DFT results

| formula | space group | case | functional | mean outward shift of the defect site's first shell of neighbours [Å] | largest shift of a host atom [Å] |
|---|---|---|---|---|---|
| W2SSe3 | P-6m2 | neutral Se-on-S antisite, 36-atom cell | PBE+D3(BJ) | 0.042 | 0.046 |
| trigonal TaMoN₂ | P3 | neutral Ta vacancy (6-fold site), 36-atom cell | r²SCAN | 0.069 | 0.110 |
| cubic TiH | Fm3̄m | neutral H vacancy, 54-atom cell | r²SCAN | -0.027 | 0.027 |
| tetragonal RuRhAl | I4mm | neutral Rh vacancy, 27-atom cell | PBE | -0.013 | 0.117 |
| Pd | - | neutral single vacancy, 27-atom cell | PBE | -0.043 | 0.043 |
| NaCl-type LiBr | - | neutral Li vacancy, 54-atom cell | PBE | 0.082 | 0.082 |
| tetragonal Fe₃Co₂Ni | P4/mmm | neutral Fe-on-Co antisite, 24-atom cell | LDA | 0.000 | 0.020 |
| monoclinic CuP₂ | P2₁/c | neutral P vacancy (5-fold site), 24-atom cell | r²SCAN | 0.194 | 0.570 |
| InGa2Al3As6 | Pm | neutral As vacancy (site 5 of 6), 24-atom cell | PBEsol | -0.213 | 0.523 |
| orthorhombic TaWMo₂S₈ | Pmm2 | neutral Mo-on-S antisite (next to 2 Mo and 1 W), 24-atom cell | r2SCAN+rVV10 | -0.195 | 0.305 |
| M'-YTaO₄ | P2/c | neutral Y vacancy, 24-atom cell | PBE | 0.161 | 0.291 |
| tetragonal NiS | P4₂/mmc | neutral Ni-on-S antisite, 32-atom cell | PBE | 0.080 | 0.083 |
| orthorhombic GeSiO₄ | Cmmm | neutral Ge-on-Si antisite, 48-atom cell | PBEsol | 0.073 | 0.080 |
| rhombohedral Sc₃InN₄ | R3̄m | neutral In vacancy, 32-atom cell | PBEsol | 0.098 | 0.102 |
| cubic CaB₆ | Pm3̄m | neutral Ca vacancy, 56-atom cell | r²SCAN | -0.006 | 0.009 |
| rhombohedral Sc₂Y₂AlN₅ | R3m | neutral Y vacancy (site 1 of 2), 30-atom cell | PBEsol | 0.163 | 0.171 |
| SnGeO4 | Pmn21 | neutral Ge vacancy, 24-atom cell | PBE | 0.141 | 0.336 |
| orthorhombic Al₅PAs₃Sb | Imm2 | neutral As vacancy (site 2 of 3), 30-atom cell | PBE | -0.249 | 0.303 |
| Cs2HF | R-3m | neutral Cs vacancy, 28-atom cell | PBEsol | 0.299 | 0.332 |
| orthorhombic Au₃Cu₃Sn₂ | Amm2 | neutral Sn vacancy (site 2 of 2), 32-atom cell | LDA | -0.214 | 1.116 |
| monoclinic Te | C2 | neutral single vacancy (site 2 of 2), under -2% of biaxial strain in the (11-20) plane, 24-atom cell | PBE+D3(BJ) | -0.118 | 0.241 |
| tetragonal BaCdPF | P4/nmm | neutral Ba vacancy, 32-atom cell | PBEsol | 0.265 | 0.266 |
| rhombohedral Sn₂GeSi | R3m | neutral Sn vacancy (next to 1 Si and 3 Sn), 28-atom cell | PBE | -0.545 | 0.656 |
| tetragonal K₂TaNbO₆ | P4/mmm | neutral O vacancy (next to 2 Ta), 40-atom cell | PBEsol | 0.079 | 0.117 |